crystal	case	method	remark	initial-state oxygen 1s core-electron binding energy minus its mean value in the film without defects [eV]	initial-state chemical shift of the O 1s XPS binding energy from the same atom's defect-free value [eV]
amorphous InGaZnO4 of low density (5.53 g/cm³)	O atom (bonded to 1 In, 1 Ga and 2 Zn; 3.39 Å from the defect) at an O vacancy (charge 0; the missing O was bonded to 2 In and 1 Ga; nearest metals In at 1.5 Å, In at 2.0 Å, Ga at 2.9 Å, Ga at 3.2 Å and In at 3.2 Å)	r2SCAN	not checked against measurements; a learned potential made the glass; with the core hole its sign may differ	-0.15	-0.08